Calculated properties

According to PBEsol, Al3Rh5 (space group No. 65) (-1% (010) biaxial strain) has a density of states within about 0.2 eV of the Fermi energy of 0.608 states/eV per atom, an E(ε) − E(0) of 3.153 meV atom⁻¹ and a mean in-plane stress (negative in compression) of -3.916 GPa.